Within r2SCAN, K in Fm-3m is found to have a C_abs/V of a small sphere in water (400–700 nm) of 88 μm²/μm³ and a C_abs/V of a small sphere in water (700–1350 nm) of 11 μm²/μm³.

Ag3F2 in I4/mmm was studied in r2SCAN, where its C_abs/V of a small sphere in water (400–700 nm) equals 9.2 μm²/μm³ and its C_abs/V of a small sphere in water (700–1350 nm) equals 29 μm²/μm³.

CaLa3Cu2 in Pmc21 was studied in r2SCAN, where its C_abs/V of a small sphere in water (400–700 nm) equals 24 μm²/μm³ and its C_abs/V of a small sphere in water (700–1350 nm) equals 4.8 μm²/μm³.

Within r2SCAN, Rh2MoGa in P4/mmm is found to have a C_abs/V of a small sphere in water (400–700 nm) of 9.8 μm²/μm³ and a C_abs/V of a small sphere in water (700–1350 nm) of 3.4 μm²/μm³.

YAu2Ge2 in I4/mmm was studied in r2SCAN, where its C_abs/V of a small sphere in water (400–700 nm) equals 14 μm²/μm³ and its C_abs/V of a small sphere in water (700–1350 nm) equals 6.0 μm²/μm³.

ordered Sr1.5Ca1.5Zn2 in Amm2 was studied in r2SCAN, where its C_abs/V of a small sphere in water (400–700 nm) equals 66 μm²/μm³ and its C_abs/V of a small sphere in water (700–1350 nm) equals 4.6 μm²/μm³.

Within r2SCAN, Pd2AgAu in I4/mmm is found to have a C_abs/V of a small sphere in water (400–700 nm) of 21 μm²/μm³ and a C_abs/V of a small sphere in water (700–1350 nm) of 5.5 μm²/μm³.

Ru2PdZn9 in P4/mmm was studied in r2SCAN, where its C_abs/V of a small sphere in water (400–700 nm) equals 19 μm²/μm³ and its C_abs/V of a small sphere in water (700–1350 nm) equals 6.3 μm²/μm³.

Within r2SCAN, Hf2Mn in P-3m1 is found to have a C_abs/V of a small sphere in water (400–700 nm) of 15 μm²/μm³ and a C_abs/V of a small sphere in water (700–1350 nm) of 4.2 μm²/μm³.

Sr3Ag4Si2 in C2/m was studied in r2SCAN, where its C_abs/V of a small sphere in water (400–700 nm) equals 34 μm²/μm³ and its C_abs/V of a small sphere in water (700–1350 nm) equals 5.4 μm²/μm³.

Within r2SCAN+rVV10, Ag2MgAlTe4 in I-4 is found to have a C_abs/V of a small sphere in water (400–700 nm) of 2.3 μm²/μm³ and a C_abs/V of a small sphere in water (700–1350 nm) of 12 μm²/μm³.

Within r2SCAN, Ta2CAs in P63/mmc is found to have a C_abs/V of a small sphere in water (400–700 nm) of 14 μm²/μm³ and a C_abs/V of a small sphere in water (700–1350 nm) of 4.8 μm²/μm³.

Within r2SCAN, Cu2Au2Ge in C2/m is found to have a C_abs/V of a small sphere in water (400–700 nm) of 17 μm²/μm³ and a C_abs/V of a small sphere in water (700–1350 nm) of 3.8 μm²/μm³.

Within r2SCAN, Rh2GaP in P21/c is found to have a C_abs/V of a small sphere in water (400–700 nm) of 12 μm²/μm³ and a C_abs/V of a small sphere in water (700–1350 nm) of 5.2 μm²/μm³.

Y3MgAg4 in P4/mmm was studied in r2SCAN, where its C_abs/V of a small sphere in water (400–700 nm) equals 32 μm²/μm³ and its C_abs/V of a small sphere in water (700–1350 nm) equals 5.9 μm²/μm³.

Within r2SCAN, NiRh2Se2 in Ibam is found to have a C_abs/V of a small sphere in water (400–700 nm) of 13 μm²/μm³ and a C_abs/V of a small sphere in water (700–1350 nm) of 3.7 μm²/μm³.